DFT results

When the band of the antisymmetric Si-O stretch of O bonded to two Si (one mode per cell) at the reacting site before the step O-SiMe3* + SiH2Cl2 → O-SiH2Cl* + SiMe3Cl (earlier: SiMe3(NMe2) binds at O-H and loses NMe2 as HNMe2) on α-cristobalite SiO2(101) surface with 4.9 single silanol groups per nm² (1.6 nm² cell) is calculated with GGA-PBEsol (remark: not checked against measurements; rough, from few k-points), the in-plane infrared intensity Ix + Iy per cell is 14 km/mol.
We ran GGA-PBEsol on the band of the bend of IrH bonded to 9 Ir (the higher in wavenumber of 2 such; one mode per cell) at the reacting site before the step Et* + H* → C2H6 (earlier: C2H6 dissociates at a bond to H) on clean (111) surface of iridium (1.0 nm² cell) (remark: not checked against measurements) and found that its IR intensity per cell with the field normal to the surface is 0.1 km/mol.
When the band of the Si-N stretch of NH2 bonded to Si (one mode per cell) at the reacting site after the step N-H* + SiMe2(NMe2)2 → N-SiMe(NMe2)2* + CH4 on β-Si3N4(0001) (NH2: 6.0 nm⁻², NH: 6.0 nm⁻²) (1.5 nm² cell) is calculated with r2SCAN+rVV10 (remark: not checked against measurements; the product may have lower forms), the IR intensity per cell with the field normal to the surface is 12 km/mol.
When the band of the scissor of CH2 bonded to C and Si (one mode per cell) at the reacting site after the step O-H* + Si(nPr)Cl3 → O-Si(nPr)Cl2* + HCl on hydroxylated alpha-Al2O3 (0001) carrying 15.3 × 10¹⁴ bridging OH/cm² (1.4 nm² cell) is calculated with r2SCAN+rVV10 (remark: not checked against measurements; the product may have lower forms), the IR intensity per cell with the field normal to the surface is 1.3 km/mol.